compound; space group; case; theory; remark; result
MgCdSTe; No. 25; substitutional Sb impurity at the Te site (Sb(Te)), substitution level 1/8; CAM-B3LYP; -; "calculated E_LUMO − E_HOMO 3.362 eV; M_tot per cell 1 μB; max. atomic spin moment ms 0.403 μB"
perovskite InCrO3(1 0 0) slab; -; 8.0-Å-thick slab; r2SCAN meta-GGA; not the ground state; ionisation energy 5.3 eV
YSc2S3; No. 164; neutral H interstitial (H(i)), 24 atoms per supercell; DFT-LDA; -; density of states within about 0.4 eV of the Fermi energy 0.480 states/eV per atom
lithium tetrahydridoborate; No. 40; neutral Cu interstitial (Cu(i)), 48 atoms per supercell; DFT-LDA; -; max. atomic spin moment ms 0.124 μB
Cu3AsSe4; I-42m; Mg substituting for As, 1 in 4; r²SCAN+rVV10; -; density of states within about 0.4 eV of the Fermi energy 0.472 states/eV per atom
Hf2CuSi4; No. 63; -; DFT-LDA; -; density of states within about 0.4 eV of the Fermi energy 0.259 states/eV per atom
NiAl4; No. 139; -; optB86b-vdW; -; density of states within about 0.2 eV of the Fermi energy 0.334 states/eV per atom
CuAsSe2; No. 62; freestanding sheet, 2-layer slab; HSE12s+SOC; -; ionisation energy 5.1 eV
Pd5SnSe2; No. 139; freestanding sheet, 2-layer slab; HSEsol; -; density of states within about 0.2 eV of the Fermi energy 0.359 states/eV per atom
LaYIrGa; -; (010) film, about 10 Å thick (on the ordered crystal's own axes); r2SCAN meta-GGA; -; vacuum work function 3.0 eV
Mg2Ta2O7; P-1; (010) surface, 5.1 Å film; DFT (PBEsol); -; surface energy per unit area 0.8 J m-2
CaCu3Se3; R-3; Mg substituting for Ca, 1 in 4; r²SCAN+rVV10; -; density of states within about 0.4 eV of the Fermi energy 0.609 states/eV per atom
ZnIn8(1 0 0) slab; No. 139; 9.9-Å-thick slab; DFT (PBEsol); -; vacuum work function 3.9 eV
Nb4Al3; No. 65; substitutional Zn impurity at the Al site (Zn(Al)), substitution level 1/12; r²SCAN+SOC; -; substitutional energy 0.2 eV
Bi2Sb2S3Te3; -; sheet; DFT-LDA; -; ionisation energy 5.5 eV
L10 VRh; -; substitutional In impurity at the Rh site (In(Rh)), substitution level 1/16; r2SCAN meta-GGA; -; density of states within about 0.4 eV of the Fermi energy 0.932 states/eV per atom